DFT results

Formula  Space group  Functional  G_Hill [GPa]  VRH-averaged elastic modulus E [GPa]  Voigt-Reuss-Hill Poisson ratio ν_VRH  Longitudinal acoustic velocity (polycrystalline average) [km s⁻¹]  Polycrystalline shear wave velocity [km s⁻¹]  Debye temperature Θ_D from the average sound velocity [K]
NiHfTa2O8  P2  MACE-MPA-0 (machine-learned potential)  70.61  186.2  0.318  5.574  2.879  421.4